First-principles data

## ordinary-density a-SiO2 constructed with a bond-switching algorithm, one CH4 molecule, passing through a ring of 8 Si and 8 O at one periodic cell's bottleneck, centred 2.13 Å from the nearest atom of the undisturbed structure, closest contact 2.18 Å between H of the gas and O of the glass
transition-state theory on r²SCAN+rVV10 results
remark: not checked against measurements; the glass is a bond-switching model; uncertain by an order of magnitude or more; a real film may be far more permeable
log10 of the permeability in mol/(m s Pa) (that cell's, dilute gas, 25 °C): -40.3
log10 of the permeability in mol/(m s Pa) (that cell's, dilute gas, 200 °C): -31.1
log10 of the permeability in mol/(m s Pa) (that cell's, dilute gas, 400 °C): -26.4
log10 of the permeability in mol/(m s Pa) (that cell's, dilute gas, 900 °C): -21.5